DFT results

Compound, Case, Theory, Remark, Oxygen-17 quadrupolar coupling C_Q [MHz]
InGaZnO₄ quenched into the amorphous state at 270 K ps⁻¹, "O atom (bonded to 1 In and 2 Ga; 3.57 Å from the defect) at interstitial H (charge -1; as a hydroxyl; nearest metals Ga at 2.5 Å, Zn at 2.6 Å, Ga at 2.6 Å, In at 2.8 Å and Ga at 3.0 Å)", LAK on r2SCAN geometries, "such values missed their lab check; a learned potential made the glass; metals trap two of the electrons, and in HSE06 such forms are almost never as stable as charge +1; includes a lasting rearrangement of the glass", 5.55
amorphous indium gallium zinc oxide with an atomic ratio of In:Ga:Zn = 5:1:3, "O atom (bonded to 2 In and 2 Ga at 1.86 to 2.20 Å), non-defective cell, melt-quench realization 3", HSE06 on r2SCAN geometries, "such values missed their lab check; a learned potential made the glass; the sign means little, as η is near 1", 2.53